crystal; symmetry; case; functional; remark; Fermi-contact hyperfine coupling a for silicon-29 [MHz]; anisotropic HF interaction constant b for ²⁹Si (defined by A∥ = a + 2b) [MHz]
beta-silicon nitride; P6₃/m; silicon-on-nitrogen antisite defect adjacent to a hydrogen interstitial, charge +1, spin 1/2, on the N site with 3 Si at a mean 1.74 Å, about Cs symmetry, nucleus: Si with 1 H at 1.47 Å and 3 Si at 2.19 to 2.36 Å, part of the defect and with the most spin; PBEsol on HSE06 geometries; "this charge is never the stable one; the isotropic part lacks core polarization"; -244; -53.0
silicon; -; carbon on a lattice site adjacent to sulfur on a lattice site, charge +1, spin 1/2, about C3v symmetry, nucleus: Si with 1 C at 1.91 Å and 3 Si at 2.37 to 2.41 Å, 1.91 Å from the atom with the most spin, mean of 3 alike; HSE06 hybrid DFT; "sensitive to the k-mesh; rough, as it's sensitive to the k-mesh; the isotropic part lacks core polarization"; 33.1; 0.84
4H-SiC; P63mc; Ni on Si's site, 4H polytype, charge -2, spin 1, on the hexagonal site of Si, about C3v symmetry, nucleus: Si with 4 C at 1.82 to 1.91 Å, 3.1 Å from the atom with the most spin, mean of 3 alike; PBEsol on HSE06 geometries; the isotropic part lacks core polarization; 4.36; -0.46